Simulation summary

1. clean Si(111)-2×2 with adatoms, reaction H2O(g) → OH* + H* (dissociative adsorption; OH goes to the Si adatom and H to the Si rest atom) at an adatom and the nearest rest atom (bare Si and bare Si), 1.54 nm² cell: transition-state theory on r²SCAN+rVV10 (remark: this method missed its lab check on barriers) log10 of the rate constant of crossing the barrier in s⁻¹ (from the adsorbed state, 800 °C) 11.1